First-principles data

HSE06 gives an added Ti atom (bonded to 6 O at 1.79 to 2.22 Å; 2.4 Å into the amorphous InGa3Zn2O8 from the interface) at Ti on Ga's site with added H (charge +2; 2.7 Å into the amorphous InGa3Zn2O8 from the interface) in a stack of a-HfO₂ on a-InGa₃Zn₂O₈ (remark: one small model of the interface; includes a wider rearrangement of the stack) an intrinsic-atomic-orbital (IAO) charge of Ti (ground state) of 1.56 e.
rev-vdW-DF2 predicts that cyclo[CCHCH(O)CHCH] adsorbed on Ir(100) has a shortest bond from adsorbate O to surface Ir of 2.13 Å, a shortest bond from adsorbate C to surface Ir of 2.07 Å, a O-C bond length within the adsorbate of 1.48 Å and a longest C-C bond length within the adsorbate of 1.55 Å.
r2SCAN ΔSCF on r2SCAN+rVV10 geometries predicts that a surface O atom (bonded to 2 La, and to C of the adsorbate; 1.2 Å above the adsorbate-free surface's top heavy atom) beside reacted hexafluorobutadiene (split into 3 × F (on La) and C4F3 (on La and O)) on clean hexagonal La₂O₃(0001) (adsorbed at an areal density of 0.83/nm²) (remark: its lab check passed, but had no case like this; other products may be lower; a little less sure, as it converged slowly) has a core-level O 1s binding energy (from the vacuum level of the adsorbate-free surface, calibrated to one measured line) of 536.73 eV.
harmonic transition-state theory on RPBE//rev-vdW-DF2 predicts that the bond-breaking step CH₃CH₂I* → CH₂CH₂I* + hydrogen adatom on ruthenium (0001) with a preadsorbed PF₃ density of 2.9 nm⁻² (periodic surface cell of 1.02 square nanometres) (remark: any barrier to entering the layer is left out) has a log10 of the reaction probability per collision from the gas (300 °C, if the layer doesn't block it) of -11.8.
ωB97X-D3(BJ) gives the transition state of the gas-phase ligand exchange WO2Cl2 + BBr3 → WO2BrCl + BBr2Cl (singlet path, step 1 of 2) a W-Cl distance (bond that the reaction breaks) of 2.35 Å, a W-Cl Mayer bond order (bond that the reaction breaks) of 0.81, a B-Br distance (bond that the reaction breaks) of 1.99 Å, a B-Br Mayer bond order (bond that the reaction breaks) of 1.05, a W-Br distance (bond that the reaction forms) of 2.86 Å and a W-Br Mayer bond order (bond that the reaction forms) of 0.34.
r2SCAN on r2SCAN+rVV10 geometries gives a free-standing Hf₀.₅Zr₀.₅O₂ slab (parent phase: non-polar orthorhombic Pbcn, orientation: (100), cation layers: 6) (indexing cell: 4.9 × 5.7 × 5.2 Å, cation order: alternating Hf/Zr planes, H₂O coverage: 2 per 30 Å² cell on each face) (remark: the same calculation in r2SCAN+rVV10 missed its lab check; the bare film is only metastable) an energy change from the bare film (per H2O taken up, negative if favorable) of -1.947 eV.
LAK on r2SCAN geometries gives bulk BAs (F-43m) in which Si substitutes for 6.25% of the As (N_Si = 2.3×10²¹ cm⁻³) (non-SOC calculation, ordered array of neutral impurities, host at its undoped r2SCAN lattice constants) (remark: not checked against measurements) a Fermi level below the valence band edge (undoped host with as many holes in jellium) of 0.587 eV.
transition-state theory on r2SCAN+rVV10 predicts that the reaction Si-O + H2O → Si-OH + H-O of one molecule with one Si-O bond in non-crystalline TiSi₂O₆ (attack at the Si of one SiO4 unit, 1.61 Å bond taken as typical, leaving O shared by 2 Si with a bridging angle of 134°) (remark: not checked against measurements; a learned potential made the glass; other bonds change too; the search is unsure in glasses with a metal; rough, as the saddle's unstable mode wasn't resolved; the attacked bond doesn't fully break; counted from a lower form of the glass; no tunnelling or back reaction) has a log10 of the rate per bond in s⁻¹ (in equilibrium with the gas at 1 bar, 400 °C) of -5.3 and a log10 of the rate per bond in s⁻¹ (in equilibrium with the gas at 1 bar, 900 °C) of -1.0.
PBEsol predicts that a single W adatom on Si(100)-(2×1), with one OH and one H on each dimer, and every OH on the same side of the row (allowing chemical reaction with the surface) (remark: the same calculation in r2SCAN+rVV10 missed its lab check; may include a change of the surface itself; an atom lies within the surface; it reacts with the surface, and a lower structure may well be missing) has a binding energy against the free atom (positive if bound) of 6.29 eV.
HSE06 predicts that a manganese-for-gallium substitution neighboring a sulfur-for-nitrogen substitution in wurtzite gallium(III) nitride (charge 0, spin 5/2, about Cs symmetry, nucleus: Ga with 4 N at 1.91 to 1.97 Å, 3.3 Å from the atom with the most spin) (remark: the isotropic part lacks core polarization) has an isotropic ⁶⁹Ga hyperfine coupling a of 9.12 MHz and an axial ⁶⁹Ga hyperfine coupling b (A∥ = a + 2b) of 0.76 MHz.
transition-state theory on RPBE with PBEsol's prefactor gives a single Mg adatom at an A step (with a square microfacet) of Pd(111) (remark: the same calculation in r2SCAN+rVV10 missed its lab check on barriers; the slab's magnetism may be an artefact) a rate per path of descending the step by a hop (25 °C) of 20000 s⁻¹, a rate per path of descending the step by a hop (100 °C) of 880000 s⁻¹, a rate per path of descending the step by a hop (250 °C) of 6.4e+07 s⁻¹ and a rate per path of descending the step by a hop (400 °C) of 6.9e+08 s⁻¹.
rev-vdW-DF2 predicts that an ordered monolayer of the phosphonic acid C6H6F9O3P (R-PO(OH)2 → RPO3H* + ½ H2, R = 1H,1H,2H,2H-perfluorohexyl) on clean TiN(100) (2-molecule cell, 3.74 molecules/nm²) (remark: this kind of calculation missed its lab check; such tilts were far too large) has a mean tilt of the tails from the surface normal of 26.5 degrees.
transition-state theory on RPBE with r2SCAN+rVV10's prefactor predicts that Ni/Ag(100), single adatom at a close-packed step (remark: the same calculation in r2SCAN+rVV10 missed its lab check on barriers; the adatom is metastable, as it's lower once it enters or rearranges the surface; functionals disagree on its spin; the prefactor is assumed, and may be tenfold off) has a rate per path of descending the step by exchange (25 °C) of 1.3e+09 s⁻¹, a rate per path of descending the step by exchange (100 °C) of 6.4e+09 s⁻¹, a rate per path of descending the step by exchange (250 °C) of 4.1e+10 s⁻¹ and a rate per path of descending the step by exchange (400 °C) of 1.1e+11 s⁻¹.
RPBE ΔSCF on r2SCAN+rVV10 geometries predicts that a Si atom (in SiH3; bonded to 3 H, and to 3 W of the surface) of the adsorbed product of the step SiH3(NiPr2) → SiH3* + NiPr2* on W(110), with half a layer of O in threefold hollows (2×1) (coverage 0.88 per nm²) (remark: not checked against measurements; the product may have lower forms) has a core-level Si 2p3/2 binding-energy shift (relative to Si bonded to 3 H and N in gaseous SiH3(NiPr2), after adding the adsorbate-free surface's work function) of -1.97 eV.
r2SCAN on HSE06 geometries gives a calcium-for-aluminum substitution neighboring a silicon-for-aluminum substitution in wurtzite aluminum nitride (charge +1, spin 1/2, about C1 symmetry, nucleus: Ca with 5 N at 2.17 to 2.88 Å, part of the defect, 2.22 Å from the atom with the most spin) (remark: the isotropic part lacks core polarization) an isotropic ⁴³Ca hyperfine coupling a of -9.65 MHz and an axial ⁴³Ca hyperfine coupling b (A∥ = a + 2b) of -8.23 MHz.
HSE06 predicts that an aluminum-for-silicon substitution neighboring a vacancy on the silicon sublattice in 4H-silicon carbide (h and k Si sites, moment 1 μB for q = 0 and 2 μB for q = -1, metastable structure for q = 0) (remark: the same atoms are lower as another defect; may be a broken-symmetry spin state; the spin is unsure; the pair isn't bound at some charges) has a mass-weighted displacement ΔQ between the charge states (0/-1) of 0.92 amu^½ Å and a largest displacement of an atom between the charge states (0/-1) of 0.19 Å.
rev-vdW-DF2 gives N at the coincidence interface of Mo(110) with two sheets of graphene (one solute atom per 1.12 nm², matched at 16:22 surface cells, rotated by 6.2°, graphene strained by -0.1% and -2.6%) (remark: not checked against measurements; an idealized interface, with no sites tried inside the graphene) a segregation energy from an interstitial site in bulk Mo (negative if bound) (most stable site) of -1.52 eV.
ωB97M-V//ωB97X-D3(BJ) predicts that gaseous Sc(iPr)Cl2 (name: dichloro(isopropyl)scandium) (remark: not checked against measurements) has a vertical ionization energy of 8.82 eV, an adiabatic ionization energy (the cation is rearranged) of 8.01 eV, a vertical electron affinity of 0.68 eV, an adiabatic electron affinity (the anion is rearranged) of 1.20 eV and an anion vertical detachment energy (the anion is rearranged) of 1.59 eV.
HSE06 on r2SCAN geometries predicts that an O atom (bonded to 4 In; 2.56 Å from the defect) at an O vacancy holding one H (charge +1; as H on metal; the missing O was bonded to 4 In; nearest metals In at 1.9 Å, In at 2.1 Å, In at 2.4 Å, In at 2.6 Å and In at 3.3 Å) in a-InZnO (In:Zn = 2:1) (remark: such values missed their lab check; a learned potential made the glass) has a quadrupole coupling C_Q of ¹⁷O of 1.80 MHz.
r2SCAN+rVV10 predicts that tetragonal (P42/nmc) Hf0.75Zr0.25O2 with Mg on 6.25% of the cation sites and compensating vacancies on 3.12% of the O sites (stress-free, one quasi-random Hf23Zr7Mg2O62 cell) (remark: the tetragonal cell is distorted, and is tetragonal only on average) has a density of 9.096 g/cm³ and an effective polar phonon frequency of 254 cm-1.
optB88-vdW//rev-vdW-DF2 predicts that the elementary step CHCN* → CH* + CN* on RuAl(110) with mixed Al/Ru termination (remark: the same calculation in rev-vdW-DF2 missed its lab check) has an activation barrier from the adsorbed reactant of 0.50 eV.
PW6B95-D3(BJ)//ωB97X-D3(BJ) predicts that the gas-phase protolysis GeCl4 + CH3CH2OH → GeCl3OCH2CH3 + HCl (remark: the same calculation in ωB97M-V missed its lab check on activation energies) has an activation enthalpy at 298 K (from separated reactants, singlet path) of 63.4 kJ/mol.
transition-state theory with Eckart tunneling on CCSD(T)//ωB97X-D3(BJ) gives the gas-phase ligand exchange SiH2I2 + In(CH3)3 → SiHI2CH3 + InH(CH3)2 (remark: not checked against measurements; part of the path wasn't followed, so the barrier may be higher; its basis overbinds saddles with such heavy atoms, so the barrier is probably too low) a log10 of the rate constant in cm³ molecule⁻¹ s⁻¹ (100 °C, high-pressure limit) of -26.1, a log10 of the rate constant in cm³ molecule⁻¹ s⁻¹ (200 °C, high-pressure limit) of -23.9, a log10 of the rate constant in cm³ molecule⁻¹ s⁻¹ (300 °C, high-pressure limit) of -22.5 and a log10 of the rate constant in cm³ molecule⁻¹ s⁻¹ (400 °C, high-pressure limit) of -21.5.
rev-vdW-DF2 gives OH on S's site in free-standing monolayer WSSe (Janus 2H) (remark: a carrier spreads over the cell; such values missed their lab check) a transition level above valence band (+1/0) of 1.26 eV, a transition level below conduction band (+1/0) of 0.48 eV, a transition level relative to the vacuum level (+1/0) of -4.38 eV, a transition level above valence band (0/-1) of 1.80 eV, a transition level below conduction band (0/-1) of -0.06 eV and a transition level relative to the vacuum level (0/-1) of -3.84 eV.